First-principles data

Q: What does HSEsol give for a (11-20) slab of trigonal Al2 N1 P1 (space group P3m1) (5.2 Å film)?
A: The CBM depth below vacuum is 3.71 eV.

Task: estimate the vdW-DF-cx result for the (010) surface of GeSiO4 (space group Cmmm) (6.2 Å film).
Answer: valence band maximum below the vacuum level 8.00 eV

Task: estimate the r2SCAN result for the neutral point defect Cu<sub>i</sub> in copper (27-atom cell).
Answer: D(E) averaged from about 0.4 eV below to about 0.4 eV above E<sub>F</sub> 0.303 states/eV per atom

Q: What does PBEsol give for a (11-20) slab of trigonal C2 Si1 Ti1 (space group P3m1) (9.7 Å film)?
A: The E<sub>surf</sub> is 2.05 J/m^2.

Q: What does PBE give for zincblende Si<sub>0.5</sub>Ge<sub>0.5</sub> (space group F-43m)?
A: The calculated energy band gap is 0.55 eV.
Experiment gives Si0.5Ge0.5 (alloy, amorphous) an optical gap of 1.43 eV (film, hydrogenated a-Si,Ge:H, about 50 at.% Ge, magnetron sputtered, Tauc plot).

Q: What does HSE06@PBE give for a (110) slab of monoclinic aluminium tantalate (space group C2/m) (10.9 Å film)?
A: The CBM depth below vacuum is 2.56 eV.

Task: estimate the PBEsol result for hexagonal Hf<sub>2</sub>NbMoN<sub>4</sub> (hafnium niobium molybdenum nitride) (space group P-6m2).
Answer: unit-cell edge length a 2.999 Å and unit cell dimension c 10.98 Å

Task: estimate the r2SCAN result for a (100) slab of orthorhombic intermetallic TiCu (space group Pnma) (7.8 Å film) (remark: doubtful: it includes the strain energy of another functional's geometry).
Answer: E<sub>surf</sub> 1.94 J/m^2

Task: estimate the MACE-MPA-0 (machine-learned potential) result for TiBr3 (space group R-3) (remark: doubtful: it includes the strain energy of another functional's geometry).
Answer: heat of formation -1.38 eV per atom
When TiBr3 (R-3) is measured, the formation enthalpy is -551.9 kJ/mol, or -1.43 eV/atom (trigonal, 298 K).

Q: What does LAK give for Na3AlP2 (space group C2/c)?
A: The calculated widest band gap in the vicinity of the Fermi level is 2.275 eV and the calculated occupied-unoccupied gap is 2.275 eV.

Task: estimate the HSE06@PBE result for a (11-20) slab of rhombohedral SrPbF<sub>4</sub> (strontium lead fluoride) (space group R-3m) (4.1 Å film).
Answer: valence band maximum below the vacuum level 7.63 eV

Task: estimate the PBE result for tetragonal intermetallic RuNiAl<sub>2</sub> (space group P4/mmm).
Answer: frequency of the lowest Γ-point optical mode (negative values denote imaginary frequencies) 167.9 cm⁻¹